First-principles data

Calculations on the transition state for the protolysis reaction RuCl4 + HN(CH3)2 → Ru(N(CH3)2)Cl3 + HCl in the gas phase (on the singlet surface) with ωB97X-D3(BJ) yield a Ru-Cl distance (breaking bond) of 2.65 Å, a Ru-Cl Mayer bond order (breaking bond) of 0.41, a H-N distance (breaking bond) of 1.69 Å, a H-N Mayer bond order (breaking bond) of 0.10, a Ru-N distance (forming bond) of 1.92 Å and a Ru-N Mayer bond order (forming bond) of 0.94. With ωB97X-D3(BJ), we obtain for the transition state of the gas-phase protolysis RuCl4 + N2H4 → Ru(NH2NH)Cl3 + HCl (triplet path) a Ru-Cl distance (breaking bond) of 2.55 Å, a Ru-Cl Mayer bond order (breaking bond) of 0.47, a H-N distance (breaking bond) of 1.54 Å, a H-N Mayer bond order (breaking bond) of 0.16, a Ru-N distance (forming bond) of 2.01 Å and a Ru-N Mayer bond order (forming bond) of 1.27.